Calculated properties

We ran time-dependent r²SCAN on LiRu8N (P3m1) and found that its main peak of electron energy loss by TDDFT is 30.5 eV.
We ran time-dependent r²SCAN on LaNb₃O₈ (lanthanum niobium oxide) (Amm2, no. 38) and found that its main peak of electron energy loss by TDDFT is 28.6 eV.
When chalcopyrite BeSiN₂ (I4̄2d, no. 122) is calculated with time-dependent LDA, the main peak of electron energy loss by TDDFT is 24.1 eV.
We ran time-dependent LDA on intermetallic Re₆OsIr (P6̄m2, no. 187) and found that its main peak of electron energy loss by TDDFT is 29.3 eV.
We ran time-dependent r²SCAN on MnScGaS₄ (manganese scandium gallium sulfide) (Pnma, no. 62) and found that its main peak of electron energy loss by TDDFT is 19.3 eV.
When K₅Sr₂O₂ (potassium strontium oxide) (P4/mmm, no. 123) is calculated with time-dependent r²SCAN, the main peak of electron energy loss by TDDFT is 2.8 eV.
When CaF2-type CoSi₂ is calculated with time-dependent r²SCAN, the main peak of electron energy loss by TDDFT is 20.8 eV.
We ran time-dependent r²SCAN on sternbergite (AgFe2S3) (Cmce) and found that its main peak of electron energy loss by TDDFT is 19.9 eV.
When intermetallic Re₂OsIr (Pmm2, no. 25) is calculated with time-dependent LDA, the main peak of electron energy loss by TDDFT is 30.4 eV.
When LiRu₇N₂ (lithium ruthenium nitride) (R3m, no. 160) is calculated with time-dependent r²SCAN, the main peak of electron energy loss by TDDFT is 30.4 eV.
We ran time-dependent r²SCAN on WIr2B6 (Cmcm) and found that its main peak of electron energy loss by TDDFT is 26.8 eV.
We ran time-dependent r²SCAN on LiAl5S8 (Pmma) and found that its main peak of electron energy loss by TDDFT is 19.7 eV.
When B2 C2 W3 (P6₃/mmc, no. 194) is calculated with time-dependent r²SCAN, the main peak of electron energy loss by TDDFT is 27.1 eV.
We ran time-dependent r²SCAN on PbO₂ (lead oxide) (Pnma, no. 62) and found that its main peak of electron energy loss by TDDFT is 21.2 eV.
We ran time-dependent r²SCAN on Ti3MoN4 (Pm-3m) and found that its main peak of electron energy loss by TDDFT is 25.7 eV.
When MoOs₃B₄ (molybdenum osmium boride) (P6̄m2, no. 187) is calculated with time-dependent r²SCAN, the main peak of electron energy loss by TDDFT is 28.3 eV.